Calculated properties

## bare Rh(111) surface, surface Rh atom (bonded to H and 9 Rh, and to B of the adsorbate; 0.1 Å above the adsorbate-free surface's top heavy atom; one of 2 alike) beside reacted B2H6 (split into B2H5 (on Rh) and H (on Rh)), adsorbate coverage of 1.01 per nm²
RPBE ΔSCF on r2SCAN+rVV10 geometries results
remark: its lab check passed, but had no case like this; other products may be lower
Rh 3d5/2 XPS peak position on a Fermi-referenced binding-energy scale calibrated with one measured line: 307.29 eV
rhodium 3d5/2 core-electron binding energy shift (ΔCEBE) from the same level in the substrate: 0.07 eV